Q: What does DFT (r2SCAN) give for Mg at the Σ13 (510)[001] symmetric tilt grain boundary in fcc Al (in the boundary plane on an Al site, 1 solute per 1.22 nm²) (remark: this method missed its lab check)?
A: The segregation energy from a substitutional site in bulk Al (negative if bound) is -0.35 eV.